Compound & Symmetry & System & Method & Result \\
\hline
YTi2N3 & P-3m1 & - & HSE03+SOC & D(E) averaged from about 0.2 eV below to about 0.2 eV above EF 0.292 states/eV per atom \\
Cu2Al2STe3 & C2 & - & r²SCAN+D3(BJ)-ATM & mean electronic dielectric constant ε∞ 8.070; polarization-averaged long-wavelength refractive index 2.841 \\
Ge6S2SeTe3 & C2/m & - & GGA-PBEsol & GH 43.73 GPa; VRH-averaged elastic modulus E 106.3 GPa; Poisson's ratio νH in the Hill approximation 0.215; isotropic aggregate VP 4.530 km/s; vt (polycrystal) 2.729 km/s; elastic Debye temperature θD 317.5 K \\
Ag2HfWO6 & R-3 & cell parameters taken from Na2HfWO6 & TPSSh & calculated band gap 2.36 eV \\